Calculated properties

When the reaction F* + aniline → NHPh* + HF on a-SiO$_{2}$ with 4.1 F/nm² (1.45 nm² of surface per supercell) is calculated with rev-vdW-DF2//r2SCAN+rVV10 (remark: not checked against measurements; one patch of a glass that a learned potential made; the slab has a lower form), the reaction energy (from the separated reactants to the adsorbed products) is 0.39 eV, the reaction energy (from the separated reactants to the separated products) is 0.71 eV, the reaction energy (from the separated reactants to the separated products, with the surface annealed) is 0.59 eV and the desorption energy of the gaseous product is 0.32 eV. When the reaction HfCpCl3 → C5H4Cl3Hf* + H* (by C-H scission; HfCpCl3 = trichloro(cyclopentadienyl)hafnium) at a full inhibitor layer of (dimethylamino)trimethylsilane (bound by SiMe3(NMe2) → SiC5H14N* + ½ H2; 1.9 per nm²) on bare Ru(0001) (1.57 nm² cell) is calculated with rev-vdW-DF2//r2SCAN+rVV10 (remark: not checked against measurements; the inhibitors move aside, over an unknown barrier), the reaction energy (from the separated reactants to the adsorbed products) is -0.87 eV. We ran optB88-vdW//rev-vdW-DF2 on the reaction MoCp(CO)3* → Mo(CO)3* + (Cp)* on Mo(110) (remark: this method puts whole depositions too far uphill) and found that its reaction energy (each species adsorbed separately) is 0.48 eV. When the reaction Si2Cl6* → SiCl2SiCl3* + Cl* on Si-terminated CoSi2(111) precovered with 2.0 Co(Cp) per nm² (1.49 nm² cell) is calculated with r2SCAN+rVV10//rev-vdW-DF2 (remark: not checked against measurements), the reaction energy (each species adsorbed separately) is -1.77 eV. When the reaction AlH3(N(CH3)3)* → AlH2(N(CH3)3)* + H* on Al-terminated γ-TiAl(110) is calculated with r2SCAN+rVV10//rev-vdW-DF2 (remark: this method puts whole depositions too far uphill; the slab's lower magnetic state isn't used), the reaction energy (each species adsorbed separately) is -0.30 eV. We ran rev-vdW-DF2//r2SCAN+rVV10 on the etch step (*Si)GeBr3 + H(g) → *Si• + GeHBr3(g) (H• breaking the last Ge-Si back bond, from the Ge side) on Si(111) with one H on each top Si atom (periodic surface cell, 1.15 nm² in area) (remark: not checked against measurements; its electronic state is in doubt) and found that its reaction energy (from the separated reactants to the adsorbed products, before desorption) is -0.91 eV and its desorption energy of the gaseous product is 0.37 eV. When surface decomposition of TaH$_{3}$* to TaH$_{2}$* + H* on the Si termination of TaSi$_{2}$(10$\bar{1}$2) is calculated with r2SCAN+rVV10//rev-vdW-DF2 (remark: this method puts whole depositions too far uphill; the surface itself rearranges), the reaction energy (each species adsorbed separately) is -0.17 eV. When *AlHI$_{2}$ → *AlI$_{2}$ + *H on theta-CuAl$_{2}$(001) (Al-terminated) is calculated with optB88-vdW//rev-vdW-DF2 (remark: this method puts whole depositions too far uphill), the reaction energy (each species adsorbed separately) is -0.02 eV. When the reaction SiCl2OH* → SiCl2* + OH* on Si-terminated tetragonal MoSi2(112) is calculated with RPBE//rev-vdW-DF2 (remark: not checked against measurements), the reaction energy (each species adsorbed separately) is -0.31 eV. We ran r2SCAN+rVV10//rev-vdW-DF2 on the reaction Al(C2H5)2(Cp)* → Al(C2H5)2* + (Cp)* on Al-terminated Al3Ti(110) (remark: this method puts whole depositions too far uphill) and found that its reaction energy (each species adsorbed separately) is -0.45 eV. When the reaction OctPO3H2 → C8H18O3P* + H* (by O-H scission; OctPO3H2 = octylphosphonic acid) on clean copper (111) surface (1.48 nm² of surface per supercell) is calculated with rev-vdW-DF2//r2SCAN+rVV10 (remark: not checked against measurements), the reaction energy (from the separated reactants to the adsorbed products, with the surface annealed) is -1.55 eV. We ran optB88-vdW//r2SCAN+rVV10 on the reaction N-H* + RuO4 → N* and (RuO4·H)* on TiN(111) surface with 1 ML of NH at the lattice positions of the next N layer (0.93 nm² of surface per supercell) (remark: not checked against measurements) and found that its reaction energy (from the separated reactants to the adsorbed products) is -2.42 eV.